Within transition-state theory on r²SCAN+rVV10, the reaction O-H* + Hf(NMe2)4 → O-Hf(NMe2)3* + HNMe2 (Hf(NMe2)4 = tetrakis(dimethylamido)hafnium) at a full inhibitor layer of octylphosphonic acid (bound by OctPO3H2 + OH* → PC8H17O3* + H* + H2O; 5.0 per nm²) on amorphous HfO2 with 6.7 OH per nm² (1.19 nm² cell, gas at 10 Pa) (remark: not checked against measurements; from a constrained structure, not a true saddle; one patch of a glass that a learned potential made; the final products' energy is unknown; the reference layer relaxed to a lower form; with estimated vibrations) is found to have a log10 of the net rate per site in s⁻¹, ignoring competing reactions (150 °C) of -183.0, a log10 of the net rate per site in s⁻¹, ignoring competing reactions (250 °C) of -149.0 and a log10 of the net rate per site in s⁻¹, ignoring competing reactions (350 °C) of -126.0.